Formula	Space group	System	Method	Remark	Result
N2OSi2	#36	B_Si, overall spin moment 2 μB when the defect charge is +1, 1 μB when it is 0	HSE06	-	(+/0) donor level above the valence band 0.26 eV; (+/0) donor level below the conduction band 6.34 eV
Al7BN8	Cm	Mg on B's site, an ordered alloy	DD-RSH-CAM	this method missed its lab check	(+/0) donor level above the valence band 0.24 eV; (+/0) donor level below the conduction band 5.65 eV
O at an interstitial site in a-In2O3	-	at a site where it rests at charge 0 as a peroxide ion, with O bonded to In at 2.20 Å, In at 2.49 Å, In at 2.58 Å, In at 2.65 Å, and O bonded to In at 2.21 Å, In at 2.27 Å, In at 2.31 Å	HSE06	a learned potential made the glass; not checked against measurements, and a related check on crystals missed; one site in one model	(0/2-) transition level above the valence band 1.39 eV
HfZrO4	Pc	La on Hf's site, net spin 2 μB at charge +1 and 1 μB at charge 0	r²SCAN	the same atoms are lower as another defect; the host itself traps this carrier about as well; this method missed its lab check	(+/0) donor level above the valence band 0.05 eV; (+/0) donor level below the conduction band 4.42 eV
tungsten interstitial in amorphous HfO2	-	mean of per-cell minimum-energy sites	DD-PBE0 on r2SCAN geometries	not checked against measurements; a learned potential made the glass	(6+/5+) transition level above the valence band 2.72 eV; (2+/0) transition level above the valence band 4.19 eV
4H-CSi	-	(Ge_Si + Si_C) complex, Si_h–C_k site pair, total magnetization 1 μ_B (q = +1) and 0 μ_B (q = 0)	HISS	the same atoms are lower as another defect; this method missed its lab check	(+/0) donor level above the valence band 0.44 eV; (+/0) donor level below the conduction band 3.24 eV
B-Nb2O5	C2/c	interstitial Pt	HSE06	a lower state may be missing; spin-orbit coupling matters here, and is left out; less sure for a partly filled d or f shell; a charge may not be stable; an unsure finite-size correction; the carriers may be the host's own; the host's gap is unsure; this method missed its lab check	(6+/5+) transition level above the valence band 0.28 eV; (6+/5+) transition level below the conduction band 3.80 eV
fluorite CaF2	-	Pb_Ca	HSE06	spin-orbit coupling matters here, and is left out; the host's gap may be too narrow	(2+/0) transition level above the valence band 2.68 eV; (2+/0) transition level below the conduction band 6.77 eV; (0/2-) transition level above the valence band 8.45 eV; (0/2-) transition level below the conduction band 1.00 eV; (2-/3-) triple acceptor level above the valence band 8.77 eV; (2-/3-) triple acceptor level below the conduction band 0.68 eV